Computed values

Formula, Case, Functional, Remark, XPS chemical shift of Hf 4f7/2 from the substrate component [eV]
hydroxylated (-111) face of monoclinic-phase HfO2 bearing 2.3 terminal and 2.3 bridging OH groups per square nanometer, "surface Hf atom (bonded to 6 O, and to N of the adsorbate; 1.8 Å below the adsorbate-free surface's top heavy atom; one of 2 alike) beside the adsorbed product of the step O-Hf(C5H5)(NMe2)2* + O3 → O-Hf(NMe2)2(C5H5O3)* (earlier: HfCp(NMe2)3 binds at O-H and loses NMe2 as HNMe2), coverage = 0.76/nm2", HSE06 ΔSCF on r2SCAN+rVV10 geometries, "its lab check passed, but had no case like this; the product may have lower forms; less sure for a transition metal in a compound", 0.00